YSc<sub>2</sub>S<sub>3</sub>(11-20) (P-3m1), 7.4 Å slab by DFT-LDA → average DOS within approximately ±0.2 eV of the Fermi level 0.590 states/eV per atom
C15 NbCr<sub>2</sub>, Bi<sub>Cr</sub>, 1 out of 16 by HSE → substitution energy 0.33 eV
LiMgFeO<sub>3</sub> (C2), V<sub>Mg</sub>[0], pure-element reservoirs, 36-atom supercell by GGA-PBEsol → formation energy 4.35 eV
TlHgCl<sub>3</sub>(001) (Pnma), 13.9 Å slab by HISS (remark: doubtful: it includes the strain energy of another functional's geometry) → surface energy 0.06 J/m^2
Li<sub>2</sub>InGaS<sub>4</sub> (I-4), Sn<sub>In</sub>, 1 out of 4 by r²SCAN → a-axis lattice constant 5.652 Å, c lattice constant 10.84 Å, average nearest-neighbor distance at the 4-coordinate dopant site 2.585 Å, ΔV<sub>atom</sub>/V<sub>atom</sub> 1.143 %
RhPt<sub>4</sub>Al<sub>5</sub>(101) (P4/m), 8.5 Å slab by HSE → work function Φ 4.48 eV
BaFe<sub>2</sub>Al<sub>9</sub> (P6/mmm), B<sub>i</sub>[0], pure-element reservoirs, 24-atom supercell by DFT-LDA (remark: doubtful: it includes the strain energy of another functional's geometry) → formation energy 0.85 eV
Ti<sub>3</sub>GaN (R-3m) by SevenNet-0 (machine-learned potential) → atomic volume 13.8 A^3/atom